Simulation summary

AlN (0001) face with adsorbed fluorine (F/top-layer Al atomic ratio = 0.75), surface Al atom (bonded to F and 3 N; 1.7 Å below the adsorbate-free surface's top heavy atom; one of 3 alike) beside intact adsorbed SiMe3(NMe2), adsorbed at an areal density of 1.00/nm²; r2SCAN ΔSCF on r2SCAN+rVV10 geometries (remark: its lab check passed, but had no case like this; the slab has an unscreened polarization field; the slab's own field lowers the top's lines by roughly 0.55 eV against the substrate's; a bond of the surface opens); ΔEB(Al 2p3/2) relative to the substrate line: -0.45 eV; ΔBE_initial(Al 2p3/2) vs. substrate peak: -0.83 eV
hydroxylated hexagonal La2O3(0001) with a surface OH concentration of 10.0 × 10¹⁴ cm⁻², Al atom (in C3H8AlO2; bonded to 2 O, and to 2 O of the surface) of the adsorbed product of the step O-AlMe(OiPr)* + H2O → O-Al(OH)(OiPr)* + CH4 (earlier: AlMe2(OiPr) monomer binds at O-H and loses Me as CH4), adsorbed at an areal density of 0.83/nm²; PBEsol ΔSCF on r2SCAN+rVV10 geometries (remark: not checked against measurements; one of several forms of this termination; the surface is metastable, as it has a lower form; the product may have lower forms; a little less sure, as it converged slowly); Al 2p3/2 XPS chemical shift with respect to Al bound to O and 2 C in gas-phase dimethylaluminium isopropoxide: -2.31 eV
Br-terminated Si(100)-(2×1) (one Br per dimer atom), Al atom (in C2H6Al; bonded to 2 C, and to Br of the surface) of reacted AlMe3 (split into C2H6AlBr (with Br from the slab, with no bond to the surface) and CH3 (on Si)), adsorbed at an areal density of 0.85/nm²; r2SCAN ΔSCF on r2SCAN+rVV10 geometries (remark: not checked against measurements; other products may be lower); core-level shift (CLS) of Al 2p3/2 relative to aluminum coordinated to 3 C in the free AlMe3 molecule: -0.16 eV; ground-state (initial-state) contribution to the Al 2p3/2 binding-energy shift relative to Al bonded to 3 C in gaseous AlMe3: 1.26 eV; final-state (screening) contribution to the Al 2p3/2 core-level shift relative to Al bonded to 3 C in gaseous AlMe3: -1.42 eV
hydroxylated α-Al2O3(1-102) surface with 4.1 terminal and 4.1 bridging OH groups per nm², surface Al atom (bonded to 5 O, and to S of the adsorbate; 1.5 Å below the adsorbate-free surface's top heavy atom) beside reacted EtSH (split into C2H5S (on Al) and H (on O)), adsorbed at an areal density of 0.82/nm²; PBEsol ΔSCF on r2SCAN+rVV10 geometries (remark: its lab check passed, but had no case like this; other products may be lower); ΔEB(Al 2p3/2) relative to the substrate line: 0.01 eV
bare Mo(110), Al atom (in CH3Al; bonded to C, and to 4 Mo of the surface) of reacted AlMeCl2 (split into CH3Al (on Mo) and 2 × Cl (on Mo)), coverage 0.89 per nm²; PBEsol ΔSCF on r2SCAN+rVV10 geometries (remark: not checked against measurements; other products may be lower); core-level Al 2p3/2 binding-energy shift (relative to Al bonded to C and 2 Cl in gaseous AlMeCl2, after adding the adsorbate-free surface's work function): -4.56 eV
β-Si3N4(0001) slab with 6.0 F and 6.0 NH per nm² on its surface, Al atom (bonded to 3 C, and to F of the surface) of intact adsorbed AlMe3, adsorbed at an areal density of 0.67/nm²; r2SCAN ΔSCF on r2SCAN+rVV10 geometries (remark: not checked against measurements; at best metastable, as a reacted form is lower); core-level shift (CLS) of Al 2p3/2 relative to aluminum coordinated to 3 C in the free AlMe3 molecule: -1.42 eV; ground-state (initial-state) contribution to the Al 2p3/2 binding-energy shift relative to Al bonded to 3 C in gaseous AlMe3: -0.49 eV; final-state (screening) contribution to the Al 2p3/2 core-level shift relative to Al bonded to 3 C in gaseous AlMe3: -0.93 eV
H_fcc/Ru(0001) at θ_H = 1, Al atom (in a molecule with no bond to the surface; bonded to O and 2 C) of intact adsorbed AlMe2(OiPr), adsorbed at an areal density of 0.99/nm²; r2SCAN ΔSCF on r2SCAN+rVV10 geometries (remark: not checked against measurements; at best metastable, as a reacted form is lower; a charge-transfer final state, so the main line may lie higher); core-level Al 2p3/2 binding-energy shift (relative to Al bonded to O and 2 C in gaseous AlMe2(OiPr), after adding the adsorbate-free surface's work function): -1.54 eV; final-state (screening) part of the Al 2p3/2 shift (relative to Al bonded to O and 2 C in gaseous AlMe2(OiPr), after adding the adsorbate-free surface's work function): -1.74 eV
clean (111) surface of copper, Al atom (in CH3Al; bonded to C, and to 3 Cu of the surface) of the adsorbed product of the step AlMe2* → AlMe* + Me* (earlier: AlMe3 monomer dissociates at its bond to Me), adsorbed at an areal density of 1.14/nm²; r2SCAN ΔSCF on r2SCAN+rVV10 geometries (remark: not checked against measurements; the product may have lower forms); core-level Al 2p3/2 binding-energy shift (relative to Al bonded to 3 C in gaseous AlMe3, after adding the adsorbate-free surface's work function): -1.82 eV; initial-state part of the Al 2p3/2 shift (relative to Al bonded to 3 C in gaseous AlMe3, after adding the adsorbate-free surface's work function): 1.86 eV; final-state (screening) part of the Al 2p3/2 shift (relative to Al bonded to 3 C in gaseous AlMe3, after adding the adsorbate-free surface's work function): -3.68 eV
OH-terminated amorphous HfO2 (6.7 OH nm⁻²), Al atom (in AlCl2; bonded to 2 Cl, and to 2 O of the surface) of the adsorbed product of the step O-H* + AlCl3 → O-AlCl2* + HCl, adsorbed at an areal density of 0.84/nm²; HSE06 ΔSCF on r2SCAN+rVV10 geometries (remark: not checked against measurements; one small patch, and a learned potential made the glass; the product may have lower forms); Al 2p3/2 binding energy shift relative to Al bonded to 3 Cl in gas-phase AlCl3: -3.89 eV
OH-terminated amorphous Ta2O5 (4.7 OH nm⁻²), Al atom (in C2H6AlO; bonded to O and C, and to 2 O of the surface) of the adsorbed product of the step O-AlEt2* + H2O → O-AlEt(OH)* + C2H6 (earlier: AlEt3 monomer binds at O-H and loses Et as C2H6), adsorbed at an areal density of 0.79/nm²; r2SCAN ΔSCF on r2SCAN+rVV10 geometries (remark: not checked against measurements; one small patch, and a learned potential made the glass; the surface is metastable, as it has a lower form; the product may have lower forms); Al 2p3/2 BE shift vs. Al bonded to 3 C in AlEt3(g): -1.51 eV; initial-state part of the Al 2p3/2 shift (relative to Al bonded to 3 C in gaseous AlEt3): -0.66 eV; final-state (screening) part of the Al 2p3/2 shift (relative to Al bonded to 3 C in gaseous AlEt3): -0.85 eV
clean (110) surface of tungsten, Al atom (bonded to 3 Cl, and to 3 W of the surface) of intact adsorbed AlCl3, adsorbed at an areal density of 0.88/nm²; RPBE ΔSCF on r2SCAN+rVV10 geometries (remark: not checked against measurements; at best metastable, as a reacted form is lower); EB(Al 2p3/2) + Φ(adsorbate-free surface) − EB(Al 2p3/2 of Al bonded to 3 Cl in gas-phase AlCl3): -3.94 eV
bare Ge(100), with buckled dimers (p(2×2)), Al atom (bonded to 3 C, and to 2 Ge of the surface) of intact adsorbed AlMe3, coverage 0.78 per nm²; PBEsol ΔSCF on r2SCAN+rVV10 geometries (remark: not checked against measurements; at best metastable, as a reacted form is lower); core-level shift (CLS) of Al 2p3/2 relative to aluminum coordinated to 3 C in the free AlMe3 molecule: -1.08 eV
hydroxylated anatase TiO2 (001) facet with 4.7 singly coordinated OH groups per nm², Al atom (bonded to 2 C and Cl, and to O of the surface) of intact adsorbed AlMe2Cl, adsorbed at an areal density of 0.78/nm²; HSE06 ΔSCF on r2SCAN+rVV10 geometries (remark: not checked against measurements; the real surface's full reconstruction is left out; at best metastable, as a reacted form is lower); Al 2p3/2 BE shift from the vapor-phase Me2AlCl value for Al with bonds to 2 C and Cl: -2.13 eV